Calculations on the orthorhombic SnAg3(100) surface (space group Imm2) (t_film = 7.8 Å) with HSE yield a computed bandgap energy of 0.0 eV. In experiments on bulk SnAg3 (Pmmn), the band gap is 0 eV (a metal, no gap).
With HSE, we obtain for a neutral Rh vacancy (next to 1 Al and 11 Rh) in Rh8Al (space group I4/mmm) (27-atom cell, Rh-rich) (remark: doubtful: it includes the strain energy of another functional's geometry) a formation energy of 2.0 eV.
With r²SCAN, we obtain for a Ba(i)[0] center in cubic PdYBa2O6 (space group Fm-3m) (supercell size: 40 atoms) an electronic density of states near the Fermi level (within about 0.4 eV) of 0.581 states/eV per atom.
Calculations on the orthorhombic Ba2CdAsBi(100) surface (space group Cmc21) (t_film = 4.7 Å) with PBEsol+D3(BJ) yield an IP of 2.5 eV.
With PBEsol+DMFT, we obtain for As substituting for Te (site 2 of 4) in W3VS4Te4 (space group P3m1) (1 in 16) a highest long-lived on-site d-electron moment in the paramagnetic (PM) phase of 0.800 Bohr magnetons and a largest instantaneous d-shell magnetic moment of 2.031 Bohr magnetons.
With PBEsol+DMFT, we obtain for a Lu(Y) center in tetragonal CrMnYSi2 (space group I-4m2) (1 in every 5 substituted) a highest long-lived on-site d-electron moment in the paramagnetic (PM) phase of 1.934 Bohr magnetons and a largest instantaneous d-shell magnetic moment of 2.611 Bohr magnetons.
Calculations on monoclinic InCd2AgS4 (space group Cm) with HSE yield a computed widest DOS gap near the Fermi level E_F of 1.267 eV and a computed gap between the highest occupied and lowest unoccupied levels of 1.267 eV.
Calculations on a Cu(i)[0] center in trigonal BaGeOsO6 (space group P312) (27-atom supercell, elemental reference states) with MACE-MPA-0 (machine-learned potential) yield a formation energy of 0.7 eV.
Calculations on the (100) surface of SrRuSn3 (space group I4mm) (7.2 Å film) with r2SCAN+SOC yield an electronic density of states near the Fermi level (within about 0.2 eV) of 0.731 states/eV per atom.
With r²SCAN, we obtain for a H(i)[0] center in monoclinic ordered In0.75Al0.25P0.75Sb0.25 (space group Cm) (supercell size: 32 atoms) a displacement d_max of the most displaced host atom of 0.782 Å.
Calculations on monoclinic OsNaF6 (space group C2) with r²SCAN yield a largest single-site spin moment (m_max) of 2.281 Bohr magnetons.
Calculations on W2Cu3Pt9Ni2 (space group Fmm2) with r²SCAN (remark: doubtful: it includes the strain energy of another functional's geometry) yield a formation energy per atom of -0.1 eV/atom.
Calculations on stannite HgCu2SiTe4 (space group I-42m) with HSE yield a computed E_g (direct) of 0.868 eV.
With MS-PBEl, we obtain for a V(Ga)[0] center in monoclinic GaTiF5 (space group C2/c) (supercell size: 28 atoms) a total magnetic moment per cell of 1 Bohr magnetons and a largest single-site spin moment (m_max) of 0.465 Bohr magnetons.
With GGA-PBEsol, we obtain for a Fe(Cr) center in monoclinic HfCrCN (space group Cm) (1 in every 8 substituted) (remark: doubtful: the moment doesn't fit the electron count, so bands are partly filled on this k-mesh) a computed gap between the highest occupied and lowest unoccupied levels of 0.000 eV.
With HISS, we obtain for Mg4CuGa (space group I422) an electronic density of states near the Fermi level (within about 0.4 eV) of 0.305 states/eV per atom.
Calculations on tetragonal Zr5Mg4 (space group I4/mmm) with GGA-PBEsol yield an electronic density of states near the Fermi level (within about 0.4 eV) of 1.018 states/eV per atom.
With HSE03+SOC, we obtain for the tetragonal Hf2CN(100) surface (space group P4/nmm) (t_film = 9.7 Å) an electron work function of 3.1 eV.
With GGA-PBEsol, we obtain for the monoclinic GaFrS2(001) surface (space group C2/c) (t_film = 10.9 Å) a CBM depth below vacuum of 2.7 eV.
Calculations on the (11-20) surface of LaAu4AgGa2 (space group R-3m) (4.4 Å film) with r²SCAN yield a surface energy γ of 0.8 J m-2.
With r²SCAN, we obtain for the rhombohedral Ni2Y2Se(11-20) surface (space group R-3m) (t_film = 7.8 Å) a surface energy γ of 1.4 J m-2.
With HSE, we obtain for the (001) surface of Lu2TiO5 (space group Cmcm) (15.4 Å film) a computed bandgap energy of 4.3 eV.
Calculations on the (101) surface of Ti5GeSb2 (space group I4/mcm) (4.6 Å film) with PET-OMat-S (machine-learned potential) yield a surface energy γ of 1.2 J m-2.
Calculations on the (11-20) surface of In4N3As (space group P3m1) (5.5 Å film) with r²SCAN yield a surface energy γ of 0.9 J m-2.
With r²SCAN, we obtain for the monoclinic Ga2PtHf2(100) surface (space group C2/m) (t_film = 9.0 Å) an electron work function of 4.2 eV.
With HSEsol, we obtain for a sheet of Ca2MnI6 (space group P-31m) (2 layers) a CBM depth below vacuum of 2.9 eV.
Calculations on the (001) surface of InNbO4 (space group P2/c) (7.7 Å film) with GGA-PBEsol yield a surface energy γ of 1.3 J m-2.
With PET-MAD-S 1.6 (machine-learned potential), we obtain for MgHg4SeTe4 (space group Imm2) a B_0 of 40 GPa.
Calculations on a (010) slab of Pt2Ti (~8 Å thick, outermost Pt replaced by Ni) with GGA-PBEsol yield an avg. NN distance r_NN of 2.466 Å, a distance between the outermost atomic planes of 5.202 Å and a distance from a substituted site to the nearest host atom in the film of 2.446 Å.
Calculations on the NiAs-type PdTe(10-10) surface (t_film = 7.2 Å) with GGA-PBEsol (remark: doubtful) yield an electronic density of states near the Fermi level (within about 0.2 eV) of 0.528 states/eV per atom.
With HSE, we obtain for Sc3InGaN5 (space group Imm2) a computed widest DOS gap near the Fermi level E_F of 2.131 eV and a computed gap between the highest occupied and lowest unoccupied levels of 2.131 eV.
With GGA-PBEsol, we obtain for a Mn(Ni) center in cubic Ni4ScMg (space group F-43m) (1 in every 16 substituted) a substitution energy E_sub of 0.6 eV.